First-principles data

* TaBr5 adsorbed on Si-terminated TaSi2(10-12) precovered with 6.5 CH3 per nm², 1.53 nm² cell: optB88-vdW//rev-vdW-DF2 (remark: a rough estimate, and no saddle; the path's top lies elsewhere) energy barrier for the molecule to penetrate the adlayer, relative to the gas phase 1.12 eV
* Ru(EtCp)(dmpd) adsorbed on Ru(10-15) precovered with 5.9 NH per nm², 1.69 nm² cell, dmpd: 2,4-dimethylpentadienyl: optB88-vdW//rev-vdW-DF2 (remark: the search may have missed a lower arrangement of the layer; a rough estimate, and no saddle; the path's top lies elsewhere) energy barrier for the molecule to penetrate the adlayer, relative to the gas phase 0.72 eV
* MoCl$_4$ adsorbate on tetragonal MoSi$_2$(112) (Si termination) precovered with N(CH$_3$)$_2$ at 4.0 nm⁻², slab cell with a surface area of 1.24 nm²: rev-vdW-DF2 (remark: a rough estimate, and no saddle; the path's top lies elsewhere) energy barrier for the molecule to penetrate the adlayer, relative to the gas phase 0.23 eV
* H2 adsorbed on Mo(110) precovered with 12.5 CO per nm², 1.12 nm² cell: r²SCAN+rVV10//rev-vdW-DF2 (remark: a rough estimate, and no saddle) energy barrier for the molecule to penetrate the adlayer, relative to the gas phase 1.10 eV
* Ni(Me-amd)2 adsorbed on Al/Ni-terminated NiAl(110) precovered with 5.5 C2H5 per nm², 1.64 nm² cell, Me-amd: N,N'-dimethylacetamidinate: optB88-vdW//rev-vdW-DF2 (remark: a rough estimate, and no saddle) energy barrier for the molecule to penetrate the adlayer, relative to the gas phase 0.85 eV
* H2 adsorbed on Rh(211) precovered with 2.2 acac per nm², 1.78 nm² cell, acac: acetylacetonate: RPBE//rev-vdW-DF2 (remark: a rough estimate, and no saddle) energy barrier for the molecule to penetrate the adlayer, relative to the gas phase 0.48 eV
* TiI4 adsorbate on the Al termination of Al3Ti(110) with an existing CH3CH(CH2)CH3 adlayer (3.6 CH3CH(CH2)CH3 nm⁻²), lateral cell area: 1.4 nm²: optB88-vdW//rev-vdW-DF2 (remark: a rough estimate, and no saddle; the path's top lies elsewhere) energy barrier for the molecule to penetrate the adlayer, relative to the gas phase 0.82 eV
* Cu(hfac)(cod) adsorbed on Al-terminated θ-CuAl2(001) precovered with 3.8 C2H5 per nm², 1.83 nm² cell, cod: 1,5-cyclooctadiene, hfac: hexafluoroacetylacetonate: RPBE//rev-vdW-DF2 (remark: a rough estimate, and no saddle; the path's top lies elsewhere) energy barrier for the molecule to penetrate the adlayer, relative to the gas phase 2.85 eV
* RuF5 adsorbed on Ru/Si-terminated CsCl-type RuSi(110) precovered with 6.2 Cl per nm², 0.97 nm² cell: RPBE//rev-vdW-DF2 (remark: the search may have missed a lower arrangement of the layer; a rough estimate, and no saddle) energy barrier for the molecule to penetrate the adlayer, relative to the gas phase 0.78 eV